polar Pca2₁ phase of ZrO2 with 6.25 cat.% Ba and compensating vacancies on 3.12% of O sites, coherent with the (111) plane of the polar phase at -2% biaxial strain, in its own most stable orientation, one SQS supercell (Zr30Ba2O62); DFT (r2SCAN) (remark: not checked against measurements); smallest of the three pseudocubic lattice parameters: 5.039 angstrom; median of the three pseudocubic lattice parameters: 5.131 angstrom; largest pseudocubic lattice parameter: 5.294 angstrom
a-InGaO (In:Ga = 1:5), O atom (bonded to 2 In and 1 Ga; 2.61 Å from the defect) at an O vacancy holding one H (charge -1; as H on metal; the missing O was bonded to 1 In and 2 Ga; nearest metals Ga at 1.6 Å, In at 1.7 Å, Ga at 2.2 Å, Ga at 3.3 Å and In at 3.4 Å); DFT (r2SCAN) (remark: not checked against measurements; a learned potential made the glass; metals trap two of the electrons, and in HSE06 such forms are almost never as stable as charge +1; includes a lasting rearrangement of the glass; without the cell's charged background, about 0.2 eV higher per unit of positive charge; with the core hole its sign may differ); initial-state contribution to the O 1s binding energy shift from the average over O atoms in the defect-free film: -0.35 eV; initial-state ΔBE(O 1s) vs. the same atom without the defect: -0.32 eV
amorphous-phase GeO2, reaction Ge-O + HBr → Ge-Br + H-O of one molecule with one Ge-O bond, attack on the Ge of an GeO4 unit at one 1.75 Å bond chosen for a low saddle point, leaving O shared by 2 Ge with a bridging angle of 127°; PBE0-D3(BJ) on r2SCAN+rVV10 geometries (remark: a learned potential made the glass); calculated HOMO–LUMO gap at Γ of the initial molecule-free cell: 6.01 eV; calculated reactant-state energy gap of the cell at the Gamma point (molecule alongside): 4.67 eV; calculated HOMO–LUMO gap of the product cell at Γ: 5.33 eV
gaseous YBr3, name: yttrium tribromide; binary-encounter-Bethe (BEB) theory on G0W0 levels//ωB97X-D3(BJ) (remark: not checked against measurements); peak value of the total electron ionisation cross-section Q_ion: 17.3 Å²; E(σ_max) for electron-impact ionization: 60 eV
a free-standing (001) film of 6 cation layers cut from polar orthorhombic (Pca21) HfO2, polar axis c, with 2 × (O added as a peroxide) on each face per 26 Å² cell, faces named by its polarization as cut; r2SCAN+rVV10 (remark: not checked against measurements; the film left that phase as it relaxed, and what it became depends on the search; rough, as the bare film leaves this phase); oxygen adsorption energy E_ads per adatom in the peroxo configuration, with respect to the clean film and O2 (exothermic if negative): 0.228 eV
amorphous indium gallium zinc oxide with an atomic ratio of In:Ga:Zn = 10:1:1, In atom (neighbours O at 2.08, 2.10, 2.16 and 2.17 Å; H at 1.89 Å; nearest metal Ga at 3.22 Å; 1.89 Å from the defect) at two interstitial H from a split H2 (charge 0; as one H on metal and a hydroxyl; the metals nearest to either H are In at 1.9 Å, In at 2.0 Å, In at 2.5 Å, In at 2.6 Å and In at 2.7 Å); DFT (r2SCAN) (remark: not checked against measurements; a learned potential made the glass; with the core hole its sign may differ); initial-state contribution to the In 1s binding energy shift from the average over In atoms in the defect-free film: 0.32 eV; initial-state ΔBE(In 1s) vs. the same atom without the defect: -0.01 eV
CO-precovered Rh(111) (4.0 CO per nm²) with adsorbed CCHCHC, cell cross-section 1.01 nm^2; rev-vdW-DF2; Bader charge on the adsorbate (net): -0.48 e; change in work function due to adsorption: -0.54 eV; maximum harmonic vibrational wavenumber of the adsorbate: 3078 1/cm
the reaction Ru(dmbd)(CO)3* → Ru(CO)3* + dmbd* on Al-terminated RuAl(100) precovered with 1.2 dmbd per nm², 1.61 nm² cell, dmbd: 2,3-dimethylbutadiene; optB88-vdW//rev-vdW-DF2 (remark: the same calculation in rev-vdW-DF2 missed its lab check on clean surfaces' barriers; it binds differently on the clean surface; the clean surface's value is doubtful); TS energy shift, covered minus clean surface, gas-referenced: 0.14 eV
the reaction AlI3* → AlI2* + I* on Al/Ni-terminated NiAl(110) precovered with 8.5 CO per nm², 0.94 nm² cell; RPBE//rev-vdW-DF2 (remark: the reactant is unbound in this method, so this means little); energy barrier for the surface reaction from the adsorbed initial state: 1.59 eV
Hf-O bond breaking by H2O in the water-solvated Hf(OH)3-OHf(OH)3 cluster model of HfO2, +6 explicit H2O, pure H2O, hydrolysis; r2SCAN-D4/SMD//B3LYP-D4 (remark: this method missed its lab check; includes the metal's uptake of water; the metal may hold too few waters; forms with a further bridge, which can be much lower, were left out); reactant-complex free energy at 25 °C, referenced to the free reactants: -121.1 kJ mol⁻¹; free energy barrier to Hf–O bond breaking measured from the isolated reactants at 25 °C: -75.3 kJ mol⁻¹; Gibbs free energy of the product complex relative to the separated reactants at 25 °C: -100.4 kJ mol⁻¹
a-InGaO (In:Ga = 3:1), O atom (neighbours Ga at 1.86 Å (which has 5 O), In at 2.15 Å (6 O), In at 2.15 Å (6 O), In at 2.27 Å (6 O)), no defects, quench #6; r2SCAN ΔSCF (remark: not checked against measurements; a learned potential made the glass); XPS chemical shift ΔE_b of the O 1s level relative to its mean in the defect-free film: 0.18 eV
adsorbate-free Ru(0001), band of the symmetric W-F stretch of F bonded to Ru and W (one mode per cell) at the reacting site before the step WF4* → WF3* + F* (earlier: WF6 dissociates at its bond to F, then the fragment gives F to the face), supercell cross-section 1.0 nm²; rev-vdW-DF2 (remark: not checked against measurements); surface-normal component of the infrared intensity per cell: 1.8 km/mol
CaF2 (111) surface, ligand transfer F* + BCl3 → Cl* + BFCl2, which hands Cl to a top Ca atom (originally bonded to 7 F), 1.52 nm^2 surface supercell; HSE06-D3(BJ)//r2SCAN+rVV10 (remark: r2SCAN+rVV10 missed its lab check on barriers; a lower path may exist; a more strongly bound state lies off this path; the saddle may be that of another motion); effective barrier including desorption, defined as the largest rise from any state to a later state: 0.59 eV
amorphous Ga-Zn oxide (Ga:Zn = 1:2), Zn atom (bonded to 4 O at 1.91 to 2.12 Å) (the lower in coupling of 2 such), defect-free, quenched sample 7; DFT (r2SCAN) (remark: such values missed their lab check; a learned potential made the glass); zinc-67 quadrupolar coupling C_Q: -24.3 MHz; EFG asymmetry parameter η: 0.85
the aqueous cleavage of the Si-Ge bond of SiH2(OH)-Ge(SiH3)3 (a cluster model of SiGe) by F⁻, 3 further explicit waters, etchant at 1 mol/L, associative path; ωB97M-V/SMD//B3LYP-D4 (remark: this method missed its lab check); reactant-complex free energy at 25 °C, referenced to the free reactants: 20.5 kJ mol⁻¹; free energy of the Si–F bond-forming transition state TS1 relative to the isolated reactants at 25 °C: 32.8 kJ mol⁻¹; G(TS3, H transfer) − G(isolated reactants) at 25 °C: 17.7 kJ mol⁻¹; Gibbs free energy of the product complex relative to the separated reactants at 25 °C: -39.8 kJ mol⁻¹
amorphous Si3N4 with 4.3 NH2 and 4.3 NH per nm², band of the antisymmetric N-H stretch of NH2 bonded to Si (the higher in wavenumber of 2 such; one mode per cell) at the reacting site before the step N-H* + Hf(NMe2)4 → N-Hf(NMe2)3* + HNMe2, 1.2 nm² cell; r2SCAN+rVV10 (remark: one small patch, and a learned potential made the glass); average length of the stretching bonds: 1.011 angstrom; Cartesian force constant of the bonded pair projected onto the bond axis: 41.9 eV/Å²
a-InGaO (In:Ga = 1:1), O atom (bonded to 1 In and 2 Ga; 3.38 Å from the defect) at interstitial H (charge +1; as a hydroxyl; nearest metals In at 2.5 Å, In at 2.6 Å, In at 2.7 Å, Ga at 2.8 Å and Ga at 2.8 Å); HSE06 on r2SCAN geometries (remark: such values missed their lab check; a learned potential made the glass; includes a lasting rearrangement of the glass); C_Q(¹⁷O): 7.07 MHz
As dangling bond (backed by one Al, one Ga and one In) with added NH2 near the interface of Al2O3 on As-terminated In0.5Ga0.5As(001), 1.1 Å below the upper Al2O3/As-terminated In0.5Ga0.5As(001) interface (interface 1), in the In0.5Ga0.5As; HISS (remark: one site in one model; shallow levels aren't counted; a lower structure may be missing; the passivant also bonds to other atoms); stable charge state across the In0.5Ga0.5As band gap: 0.00 e
monoclinic Ga2O3, In–Sn defect pair (In(Ga)–Sn(Ga)), charge +1, on the Ga site with 6 O at 1.94 to 2.07 Å, atom: In with 6 O at 2.06 to 2.23 Å, part of the defect; r2SCAN ΔSCF (remark: such values missed their lab check, which had only other elements); In 3d binding energy minus that of indium substituting for gallium in charge state 0: 0.47 eV; initial-state contribution to the In 3d core-level shift relative to substitutional In on the Ga site in charge state 0: 0.47 eV; final-state contribution to the In 3d core-level shift relative to In on the Ga site in charge state 0: 0.00 eV
intergranular diffusion of Co along the Σ5 (310)[001] symmetrical tilt boundary in fcc Ir; DFT (r2SCAN) (remark: this method missed its lab check); ΔE_sub of Co relative to the most stable Co state there: 0.00 eV; energy penalty for Co as an interstitial or interstitialcy relative to its most stable state there: 0.64 eV
amorphous In-Ga-Zn oxide (In:Ga:Zn = 2:1:3), O atom (bonded to 1 In and 3 Zn; 2.95 Å from the defect) at an O vacancy holding two H (charge 0; as two H on metals; the missing O was bonded to 4 In; nearest metals In at 2.2 Å, In at 2.3 Å, In at 2.4 Å, In at 2.8 Å and Zn at 3.0 Å); HSE06 on r2SCAN geometries (remark: such values missed their lab check; a learned potential made the glass); C_Q(¹⁷O): -1.81 MHz
LaF3(s) [P-3c1], etch reaction LaF3(s) + 3 Hdmae(g) → La(dmae)3(g) + 3 HF(g) (dmae = 2-dimethylaminoethoxide); RPBE//r2SCAN+rVV10 (remark: only r2SCAN+rVV10 has a lab check's verdict); overall reaction energy per atom removed: 4.02 eV
RhSi [Pnma, No. 62], dissolved Ir, chemical-potential range limited by precipitation of the pure elements or by vacancies forming spontaneously, without other compounds as competing phases; DFT (r2SCAN) (remark: not checked against measurements); activation energy for interstitial diffusion at equilibrium under Rh-rich conditions, referenced to the most stable site: 4.03 eV; activation energy for interstitial diffusion at equilibrium under Si-rich conditions, referenced to the most stable site: 5.72 eV
AlH2(dmap) adsorbed on Al/Cu-terminated η2-CuAl(001) (axes b < c < a), dmap: 1-dimethylamino-2-propoxide; rev-vdW-DF2; adsorption-induced change in zero-point energy: 0.07 eV; Bader charge on the adsorbate (net): -0.60 e; ΔWF on adsorption, 1.23 nm² per adsorbate: -1.55 eV; maximum harmonic vibrational wavenumber of the adsorbate: 3044 1/cm
α-cristobalite SiO2(101) with 4.9 single silanols per nm², band of the rock of CH3 bonded to N (mixed with the antisymmetric deformation of CH3 bonded to N; the 2nd highest in wavenumber of 4 such; one mode per cell) at the reacting site after the step O-SiMe3* + SiH(NMe2)3 → O-SiH(NMe2)2* + SiMe3(NMe2) (earlier: SiMe3(NMe2) binds at O-H and loses NMe2 as HNMe2), 1.6 nm² cell; DFT (PBEsol) (remark: not checked against measurements; the product may have lower forms; rough, from few k-points); in-plane infrared intensity I_x + I_y per cell: 1.8 km/mol
the intermediate in the aqueous cleavage of the Ti-N bond of Ti(OH)3-NHTi(OH)3 (a cluster model of the oxidised surface of a nitride of Ti) by NH2OH (by its O), 3 further explicit waters, etchant at 1 mol/L, a path on which the metal first binds the new group; at this point: with the bond whole and a new group other than water on the metal; B3LYP-D4/C-PCM; length of the Ti–N bond to the leaving group: 2.092 angstrom
Al_Hf in the Mo(110)–m-HfO2(010)–Mo(110) capacitor stack, site in the monoclinic-phase HfO2 film with 7 O bonds, 8.2 Å from the electrode's outermost plane at interface 1, 9.4×10¹³ cm⁻²; LAK (remark: one site in one model; not checked against measurements); E_form at the electrode's E_F, chemical potentials from fcc Al and hcp Hf: 2.23 eV
amorphous organosilica (SiCOH) with a quarter of its siloxane linkages replaced by Si-CH2-Si (represented by Si32C16O48H32), reaction Si-C + CH3OH → Si-OCH3 + H-C of one molecule with one Si-C bond, attack on Si bonded to 2 O and 2 C, cleaving one typical 1.88 Å bond to C that carries 2 H and 2 Si, at 107°, 108° and 118° to that bond; r2SCAN on r2SCAN+rVV10 geometries (remark: the same calculation in r2SCAN+rVV10 missed its lab check on reaction energies; the glass is a bond-switching model); product-state energy with the free molecule plus empty glass as the zero of energy (negative = more stable): -0.22 eV
excess Mg atom in borophosphosilicate glass with B/Si = 3/14 and P/Si = 2/14, q = 0, average of the lowest-energy sites of the cells; r2SCAN+rVV10 on r2SCAN geometries (remark: not checked against measurements; the glass is a bond-switching model); dissolution energy relative to bulk Mg: -1.90 eV; solution energy relative to a free magnesium atom: -3.72 eV
Cl-covered GaN(0001), θ = 0.75 per top Ga atom, one impact of a neutral 50 eV Ar atom, incident along the normal, on a line that passes 1.65 Å from Cl 1.8 Å above the top and 1.91 Å from Cl 1.8 Å above the top, slab at 0 K, at the moment of the greatest force on the projectile; DFT (r2SCAN) (remark: not checked against measurements; one trajectory, not a mean); potential energy V (zero for the slab at rest with the projectile far away): 25.14 eV
CHNH2* → CHNH* + H* on the Al-terminated Ni2Al3(10-11) surface; RPBE//rev-vdW-DF2; energy barrier for the surface reaction from the adsorbed initial state: 1.16 eV
aqueous cleavage of the Si-O bond of Si(OH)3-OAs(OH)2 (a cluster model of arsenic-doped oxide) by F⁻ with NH4⁺, associative route in 1 M pre-associated etchant with 3 extra explicit solvent waters; r2SCAN-D4/SMD//B3LYP-D4 (remark: this method missed its lab check); Gibbs free energy of activation ΔG‡ at 25 °C for the greatest climb from the reactants or any previously reached minimum: 40.7 kJ mol⁻¹; base-10 logarithm of the per-bond Eyring rate in s⁻¹ at 25 °C and a pre-associated etchant concentration of 1 mol L⁻¹: 5.7